Calculated properties

formula  case  method  remark  result
non-crystalline SiO<sub>2</sub> with 4.1 surface OH groups per square nanometer  reaction Mo(CO)6 → Mo(CO)5* + CO at a full inhibitor layer of 2,2,6,6-tetramethyl-3,5-heptanedione (enol) (bound by Hthd + OH* → C11H19O2* + H2O; 1.4 per nm²), less one molecule per cell,, 1.45 nm² cell, gas at 10 Pa  transition-state theory on optB88-vdW//r2SCAN+rVV10  not checked against measurements; from a constrained structure, not a true saddle; one patch of a glass that a learned potential made; the slab has a lower form; with estimated vibrations  Arrhenius activation energy referenced to the adsorbed state at 250 °C 1.43 eV; common logarithm of the forward reaction rate coefficient (per second, from the adsorbed state) at 250 °C -1.7; log10 of the rate constant of the reverse reaction in s⁻¹ at 250 °C 5.3; log10 of the reactive uptake coefficient at 250 °C -9.0
amorphous Si3N4 with 4.3 NH2 and 4.3 NH per nm²  reaction N-H* + Hf(NMe2)4 → N-Hf(NMe2)3* + HNMe2 (Hf(NMe2)4 = tetrakis(dimethylamido)hafnium) at a full inhibitor layer of CF3COOH (bound by CF3COOH + NH2* → C2O2F3* + NH3; 3.4 per nm²), less one molecule per cell,, 1.16 nm² cell, gas at 10 Pa  transition-state theory on r2SCAN+rVV10  not checked against measurements; its edge-sharing tetrahedra may be unusually reactive; one patch of a glass that a learned potential made; the slab has a lower form; with estimated vibrations  Arrhenius activation energy referenced to the adsorbed state at 250 °C 0.59 eV; log₁₀ of the Arrhenius prefactor for the surface reaction starting from the adsorbed state, in s⁻¹, at 250 °C 9.4; common logarithm of the forward reaction rate coefficient (per second, from the adsorbed state) at 250 °C 3.7; log10 of the rate constant of the reverse reaction in s⁻¹ at 250 °C 12.3; log10 of the reactive uptake coefficient at 250 °C -8.8